Compound; Space group; Case; Functional; Remark; Result
In-substituted ZnO in the rocksalt structure (cation-site occupancy: 8.33% In, 4.17% compensating vacancies); -; zero external stress, random alloy modelled by one Zn42In4O48 SQS; DFT-PBEsol; the same calculation in r2SCAN+rVV10 missed its lab check; total energy relative to the wurtzite structure 145.4 meV per formula unit
initially clean TiN(100) in which N is replaced by 2 O, 5.6 per square nanometre; -; recoil ejection of Ti from the surface, kick along the outward normal to the Ti atom, which has 1 Ti-N and 4 Ti-O bonds to the surface and is outermost, 0.71 nm² cell at 0 K, one trajectory after a recoil of 14.67 eV; r2SCAN molecular dynamics; -; "kinetic energy of the titanium atom's motion normal to the surface at 7.14 fs into the trajectory 13.21 eV; kinetic energy of the titanium atom's motion normal to the surface at 14.86 fs into the trajectory 10.33 eV; kinetic energy of the titanium atom's motion normal to the surface at 22.29 fs into the trajectory 7.41 eV; kinetic energy of the titanium atom's motion normal to the surface at 33.24 fs into the trajectory 4.67 eV; kinetic energy of the titanium atom's motion normal to the surface at 46.69 fs into the trajectory 3.24 eV; kinetic energy of the titanium atom's motion normal to the surface at 59.98 fs into the trajectory 2.27 eV"
Fe impurity at the Sigma 11 (113) symmetric tilt boundary about [1-10] in fcc Cu; -; areal solute density 1/0.85 nm⁻²; RPBE; only its sign in r2SCAN was checked against measurements; Rice-Wang strengthening energy per solute atom (positive = strengthening, negative = embrittling), solute in its most stable site on either fracture surface -0.09 eV
adsorbed WO2F2 on tetragonal WSi2(112) (Si termination, 4.8 O/nm² preadsorbed); -; lateral cell area: 1.24 nm²; RPBE//rev-vdW-DF2; "the same calculation in rev-vdW-DF2 missed its lab check on clean surfaces; the surface itself rearranges"; "E_ads (negative if bound) -1.85 eV; ΔΔE_ads vs. clean surface (positive = weaker binding) -0.05 eV"
bilayer of GaSe-type Ga2SSe (Se-Ga-Ga-S from the bottom) on PtSe2 in AbC BccB stacking; -; stacking sequence read from the bottom up, capital letters denote anions, lattice-matched by strain; optB86b-vdW; not checked against measurements; "ΔV (top vacuum − bottom vacuum) -134.6 mV; rigid-layer shear mode frequency 13.5 cm-1; rigid-layer compressional mode frequency 26.9 cm-1"
β-Si3N4; P63/m; Ge on Si's site next to Mg on Si's site, charge -1, Cs symmetry, local vibrational mode: the 2nd highest of 2, mostly of atoms other than the defect's Mg; DFT-r2SCAN; -; harmonic frequency 1198 cm-1
amorphous-phase InGaZnO4; -; "In atom (neighbours O at 2.09, 2.14, 2.22, 2.22, 2.37 and 2.42 Å; nearest metal Ga at 3.03 Å; 4.07 Å from the defect) at an O vacancy with one H 2.9 Å away (charge 0; as H on metal; the missing O was bonded to 3 In and 1 Ga; the metals nearest to the vacant site are In at 1.8 Å, In at 2.2 Å, Ga at 2.2 Å, In at 3.4 Å and In at 3.6 Å)"; HSE06 on r2SCAN geometries; "not checked against measurements; a learned potential made the glass; it may ionize in a larger cell; this method's Ga and In couplings were 30 to 70% too small in two measured radicals; the isotropic part lacks core polarization; this form is never the stable one in HSE06"; "isotropic hyperfine parameter a for In-115 48.6 MHz; ¹¹⁵In hyperfine coupling tensor principal component (smallest in magnitude) 47.3 MHz; principal value of A(¹¹⁵In) with the second-largest magnitude 47.7 MHz; principal value of A(¹¹⁵In) with the largest magnitude 50.9 MHz"
the reaction AlH3(N(CH3)3)* → AlH3* + N(CH3)3* on Al-terminated Al3Ti(110) precovered with 15.0 F per nm²; -; 1.4 nm² cell; harmonic transition-state theory on optB88-vdW//rev-vdW-DF2; "the same calculation in rev-vdW-DF2 missed its lab check on clean surfaces' barriers; the surface itself rearranges; counts from the reactant's rearranged layer; may include a further rebuilding of the surface; may be too fast, as any rise to the separated fragments isn't counted"; log10 of the probability of reaction per impinging gas molecule at 300 °C, provided the layer does not block it -8.0
reaction Zr(C2H5)Cp2Cl* → Zr(C2H4)Cp2Cl* + H* on Al-terminated D023-ZrAl3(110); -; -; rev-vdW-DF2; -; "TS C···H distance (bond cleavage) 1.65 Å; imaginary frequency of the transition state (magnitude, rigid slab) 865 cm-1; net Bader charge on the adsorbate in the activated complex -1.02 e; zero-point energy contribution to the forward activation barrier -0.17 eV"
additional H atom in a-Ta4N; -; not ZPE-corrected, lowest-energy site of one cell, surrounding Ta atoms at 1.92, 1.99 and 2.00 Å; DFT-r2SCAN; "not checked against measurements; a learned potential made the glass"; dissolution energy per atom from gaseous H2 at the most stable site -0.60 eV
CH2 on Mo(110) with 10.7 preadsorbed F atoms per nm²; -; lateral cell area: 1.12 nm²; rev-vdW-DF2; "the layer rearranges into a higher form than its reference, and a lower one may exist; the layer has a lower arrangement that the search missed"; "d_min(C–Mo), adsorbate C to surface Mo 2.19 Å; d_min(H–Mo), adsorbate H to surface Mo 2.05 Å; longest intra-adsorbate C-H bond length 1.15 Å"
monoclinic ZrO2; -; N-Ti pair (N_O–Ti_Zr), charge +2, at a 3-fold site of O, C1 symmetry, local vibrational mode: the only one, mainly a stretch of O-N; DFT-r2SCAN; its lab check passed, but had no case like this; "harmonic frequency 1011 cm-1; harmonic vibrational frequency with the defect's ¹⁴N replaced by ¹⁵N 992 cm-1; harmonic frequency ω with an O atom 1.37 Å away from the defect's N labeled as ¹⁸O instead of ¹⁶O 985 cm-1"
BN; F-43m; Hf migration by the interstitial mechanism, path: the lowest for long-range travel, charge +2; DFT-r2SCAN; not checked against measurements; "minimum eigenvalue of ΔP_ij = P_ij(saddle) − ⟨P_ij(ground state)⟩, averaged over orientations, P being the elastic dipole tensor (positive for expansion) -15.8 eV; intermediate principal value of the saddle-point elastic dipole tensor relative to the orientation-averaged ground state (positive = expansive) -4.9 eV; maximum eigenvalue of the elastic dipole difference P_saddle − ⟨P_gs⟩, with ⟨ ⟩ the average over orientations (positive = expansive) 14.4 eV"
Ru(PhEt)(chd) adsorbed on Ru(10-15) precovered with 5.9 O per nm²; -; 1.69 nm² cell, PhEt: ethylbenzene, chd: 1,3-cyclohexadiene; RPBE//rev-vdW-DF2; "the same calculation in rev-vdW-DF2 missed its lab check on clean surfaces; a bond is so stretched that an adsorbate may be little more than its pieces; the layer rearranges into a higher form than its reference, and a lower one may exist; the search may have missed a lower arrangement of the layer"; E_ads (negative if bound) 0.24 eV
a free-standing (-111) film of 6 cation layers cut from monoclinic (P21/c) ZrO2; -; with 2 H2O taken up on each face, doped with 1 Si for Zr per 44 Å² cell, dopants in the outermost cation layer; r2SCAN on r2SCAN+rVV10 geometries; "not checked against measurements; includes a lasting rearrangement of the host"; silicon doping energy ΔE for film + SiO2 (α-cristobalite) → doped film + ZrO2 (monoclinic) 0.837 eV per Si
H2(ad) → 2 H(ad) on the hfac-precovered Ir(211) surface, 2.2 hfac per nm²; -; 1.82 nm² cell, hfac: hexafluoroacetylacetonate; optB88-vdW//rev-vdW-DF2; "the same calculation in rev-vdW-DF2 missed its lab check on clean surfaces' barriers; the saddle is mainly another motion than the bond's breaking"; E_a of the reverse step, with the products adsorbed apart as the reference 0.81 eV
F_Se in free-standing monolayer 2H-WSe2 under 4% biaxial tensile strain; -; -; dielectric-dependent range-separated hybrid r2SCAN; such values missed their lab check; "ε(+/0) − E_v 0.86 eV; donor ionization energy (+/0) 1.09 eV; (+1/0) charge transition level relative to the vacuum level -4.99 eV"
W on Ga's site with added H near the interface of amorphous Al2O3 on β-Ga2O3(-201); -; 7.0 Å into β-Ga2O3 from interface 1; DFT-r2SCAN; "one site in one model; the passivant doesn't stay bonded at the defect; this method missed its lab check"; "d(O-H), q = +3 1.026 Å; ν̃_harm(O-H), charge state +3 2574 cm-1; harmonic O–²H stretching frequency, charge state +3 1874 cm-1; anharmonic O-D stretching frequency, charge state +3 1555 cm-1"
orthorhombic Pd3Be; No. 63; monocrystalline with (101) top facet, current flow along [10-1], zero surface specularity; r2SCAN + a Boltzmann size-effect model; "not checked against measurements; its bulk resistivity comes from a calculation that missed its lab check"; "line resistivity at 295 K (5 nm CD, aspect ratio 1) 29.5 μΩ-cm; line resistivity at 295 K (10 nm CD, aspect ratio 1) 19.8 μΩ-cm; line resistivity at 295 K (20 nm CD, aspect ratio 1) 14.0 μΩ-cm"
hexagonal La2O3; P-3m1; Zn on La's site, charge 0, spin 1/2, about Cs symmetry, nucleus: La with 7 O at 2.32 to 2.84 Å, 5.28 Å from the atom with the most spin, mean of 2 alike; DD-PBE0 on HSE06 geometries; "a lower, rearranged state exists; the isotropic part lacks core polarization"; "isotropic HFCC for lanthanum-139 2.34 MHz; b(¹³⁹La) (A∥ = a_iso + 2b) 0.88 MHz"
LiNbO3-type LiTaO3; -; Ce-on-Ta substitution; DFT-r2SCAN; -; "nearest-neighbor Ce-O distance (charge state -2) 2.20 Å; displacement of Ce from the lattice site in charge state -2 0.11 Å"
bare α-Al2O3(0001); -; reaction SiH2(NEt2)2 → SiH2(NEt2)* + NEt2* (dissociative adsorption), lateral cell size 1.37 nm²; r2SCAN+rVV10; -; "vibrational zero-point contribution to the adsorption energy ΔE_ads in the pre-reaction complex 0.04 eV; ΔZPE of reaction from the separated reactants to the product 0.01 eV"
amorphous oxide of Ga and Zn in the atomic ratio 1:5; -; "Zn atom (bonded to 4 O; 3.52 Å from the defect) at an O vacancy (charge +2; the missing O was bonded to 1 Ga and 3 Zn; nearest metals Zn at 1.8 Å, Zn at 2.1 Å, Zn at 2.3 Å, Ga at 2.5 Å and Zn at 3.2 Å)"; DFT-r2SCAN; "such values missed their lab check; a learned potential made the glass"; "⁶⁷Zn NMR quadrupolar coupling parameter C_Q 21.9 MHz; quadrupole asymmetry parameter η 0.85"
amorphous phase of In-Ga-Zn-O with 4:1:1 cation stoichiometry; -; "In atom (with a share of the trapped electrons; neighbours O at 2.06, 2.10, 2.15 and 2.35 Å; nearest metal In at 2.97 Å; 1.94 Å from the defect) at an O vacancy (charge 0; the missing O was bonded to 4 In; nearest metals In at 1.6 Å, In at 1.9 Å, In at 2.0 Å, In at 2.7 Å and In at 3.6 Å)"; DFT-r2SCAN; "such values missed their lab check, which had only other elements; a learned potential made the glass"; "¹¹⁵In quadrupole coupling C_Q (eQV_zz/h) 132 MHz; quadrupole asymmetry parameter η 0.44"
alpha-quartz SiO2; No. 154; C-Ga pair (C_Si–Ga_Si), ground-state configuration in each charge state; DFT-HSE06; "the supercell may bias an open shell's anisotropy; not checked against measurements"; "minimum principal component of the elastic dipole tensor for q = 0 (positive = expansive) -6.6 eV; P_2 (q = 0), elastic dipole tensor eigenvalue with P_1 ≤ P_2 ≤ P_3 (positive for expansion) -0.8 eV; P_1 in the 0 charge state (elastic dipole principal values ordered P_1 ≥ P_2 ≥ P_3, positive for dilatation of the crystal) 7.2 eV"
clean Ge(100)-p(2×2) with buckled dimers; -; one impact of a neutral 15 eV Ar atom, impact along the surface normal, target point offset 0.1 Å from the highest Ge, initial lateral distances 0.10 Å to top Ge and 1.87 Å to subsurface Ge (1.6 Å deep), substrate temperature 0 K, depths referenced to the highest host atom, positive inward; r2SCAN molecular dynamics; one trajectory, not a mean; "increase in potential energy at t = 76.1 fs 2.81 eV; increase in potential energy at t = 117.1 fs 7.40 eV; increase in potential energy at t = 537.1 fs 7.76 eV"
hexagonal Ti; No. 194; bound vacancy–helium pair, He coordinated by 3 Ti, vacancy formation energy included, referenced to He gas; RPBE on rescaled r2SCAN geometries; not checked against measurements; "solution energy E_sol excluding zero-point energy 3.72 eV; energy of solution corrected for zero-point vibrations using r2SCAN frequencies 3.77 eV"
defect complex of an oxygen vacancy and an added fluorine atom near the a-Al2O3/a-SiO2 heterointerface; -; in the amorphous SiO2, 0.5 Å away from interface 1; DFT-HSE06; "one site in one model; a metastable level; includes a wider rearrangement of the stack; this method missed its lab check"; "ε(+1/0) − E_VBM, a-Al2O3 4.95 eV; ε(0/-1) − E_VBM, a-Al2O3 3.51 eV"
tetragonal SrTiO3(001), SrO-ended, hydroxylated and restructured, bearing OH bridged between two Sr as well as lattice OH, with 0.8 HF nm⁻² adsorbed; -; reaction HF(g) → HF(surface, split or whole), A = 1.21 nm² per surface cell; RPBE//r2SCAN+rVV10; "not checked against measurements; a rebuilt layer, which a real surface needn't reach"; coverage-averaged reaction energy, 0 → this coverage -1.32 eV
bare Pt(111); -; "surface Pt atom (bonded to H and 9 Pt; level with the adsorbate-free surface's top heavy atom; one of 3 alike) beside the adsorbed product of the step SiHMe3 → SiMe3* + H*, coverage 0.94 per nm²"; PBEsol ΔSCF on r2SCAN+rVV10 geometries; "its lab check passed, but had no case like this; the program warned about the relaxation's electronic state; the product may have lower forms"; "Pt 4f7/2 core-level binding energy relative to E_F (calibrated against one experimental peak) 70.84 eV; ΔE_B(Pt 4f7/2) relative to the substrate line -0.22 eV"
orthorhombic Sb2Se3; Pnma; C on Sb's site, on the 4c site with 5 Se neighbours at a mean 2.84 Å; DD-RSH-CAM; "a charge may not be stable; this method missed its lab check"; "acceptor ionization energy (0/-) 1.26 eV; E_c − ε(0/-) 0.11 eV"
InGaZnO4 (R3m) with Lu on 11.1% of the Zn sites (1.4×10²¹ cm⁻³); -; crystal with Ga and Zn in separate layers, periodic array of neutral dopants, at the undoped r2SCAN lattice, no spin-orbit coupling; HSE06 on r2SCAN geometries; this method missed its lab check; "Fermi energy measured from the top of the valence band 4.367 eV; doping-induced increase in optical bandgap 1.385 eV; electron Drude effective mass 0.445 m_0; bare plasma energy 2.05 eV"